Computed values

optB88-vdW//rev-vdW-DF2 run on the reaction AlH(CH3)2* → Al(CH3)2* + H* on Al/Ru-terminated RuAl(110) (remark: this method puts whole depositions too far uphill) finished: reaction energy at infinite separation of the adsorbed species = -0.07 eV
rev-vdW-DF2 run on the reaction CH3CH2OH* → CH3CH2O* + H* on Ir(111) precovered with 2.9 PF3 per nm², 1.03 nm² cell (remark: not checked against measurements) finished: reaction energy at infinite separation of the adsorbed species = 0.20 eV
optB88-vdW//rev-vdW-DF2 run on elementary step cyclo[C(CHCHO)CHCHCHCH]* → cyclo[C(CHCO)CHCHCHCH]* + H* on the Rh(100) surface (remark: not checked against measurements) finished: reaction energy at infinite separation of the adsorbed species = 0.04 eV
r2SCAN+rVV10//rev-vdW-DF2 run on *CNH₂ → *CNH + *H on the Co/Si-terminated CoSi₂(110) facet (remark: not checked against measurements) finished: reaction energy at infinite separation of the adsorbed species = 0.21 eV
RPBE//rev-vdW-DF2 run on the reaction SiClI* → SiCl* + I* on Si/Ti-terminated C54-TiSi2(131) (axes a < b < c) (remark: not checked against measurements) finished: reaction energy at infinite separation of the adsorbed species = -0.23 eV
rev-vdW-DF2//r2SCAN+rVV10 run on dimerized Si₀.₅Ge₀.₅(100)-(2×1) with all dimer atoms singly capped by hydrogen, etch step (*Ge)2(*SiH)Ge• + ClF3(g) → (*Ge)2(*SiH)GeF + ClF2(g) (the dangling bond taking F from ClF3), 1.22 nm² supercell (remark: not checked against measurements; one random arrangement of the alloy; other bonds change too) finished: relative energy of the adsorbed product state (separated reactants = 0) = -4.80 eV
RPBE//rev-vdW-DF2 run on Si₂H₆* → SiH₃SiH₂* + H* over Si-terminated NbSi₂(101̄2) in the presence of 7.8 CH₃O per nm², 1.53 nm² surface supercell (remark: not checked against measurements; the surface itself rearranges; an adsorbed state may be short-lived; it may split as it lands) finished: reaction energy at infinite separation of the adsorbed species = 1.72 eV
RPBE//rev-vdW-DF2 run on elementary reaction ZrCl₄(ads) + AlCl₂(ads) → AlCl₃(ads) + ZrCl₃(ads) on the Al-terminated (110) surface of ZrAl₃ (D0_23) (remark: this method puts whole depositions too far uphill) finished: reaction energy at infinite separation of the adsorbed species = 0.43 eV